Simulation summary

| compound | space group | system | method | theoretical E_g (direct) [eV] |
|---|---|---|---|---|
| Zn4SSe3 | Cm | -0.5% biaxial strain in the (001) plane | DFT-HSE06 | 2.572 |
| rhombohedral Ge2SeTe | R3m, rhombohedral | - | sX-LDA | 1.336 |
| rhombohedral CdZn3Se3Te | R3m, rhombohedral | - | DFT-r2SCAN | 1.023 |
| trigonal strontium hexafluoroplumbate(IV) | P312, trigonal | keeping the SrSnF6 lattice | DD-r2SCANH | 9.268 |